DFT results

When complex of one oxygen vacancy and 2 fluorine atoms near the a-SiO₂/a-InGaZnO₄ interface (5.6 Å from interface 1 on the amorphous SiO₂ side) is calculated with HISS (remark: one site in one model; shallow levels aren't counted; the defect moves or rebonds away from this site), the stable charge state at the a-InGaZnO₄ VBM is 2 e and the defect charge state with the Fermi level at the conduction band edge of amorphous InGaZnO₄ is 0.00 e.

We ran HSE06 on interstitial O near the interface of amorphous Al2O3 on amorphous InGaZnO4 (2.3 Å into the amorphous Al2O3 from interface 1, bonded to 1 Al + 1 In + 1 O at charge +1, bonded to 2 Al + 1 In at charge -2) (remark: one site in one model; shallow levels aren't counted; includes a wider rearrangement of the stack) and found that its stable charge state at the a-InGaZnO₄ VBM is 1 e and its defect charge state with the Fermi level at the conduction band edge of amorphous InGaZnO₄ is -2 e.

We ran HISS on interstitial O near the a-HfO₂/a-InGaZnO₄ interface (0.5 Å into the amorphous HfO2 from interface 1, bonded to 1 O + 1 Zn at charge +2, bonded to 1 Hf + 1 In + 1 Zn at charge -2) (remark: one site in one model; shallow levels aren't counted; includes a wider rearrangement of the stack; the defect moves or rebonds away from this site; a broken-symmetry spin state; its depth differs with its charge) and found that its stable charge state at the a-InGaZnO₄ VBM is 2 e and its defect charge state with the Fermi level at the conduction band edge of amorphous InGaZnO₄ is -2 e.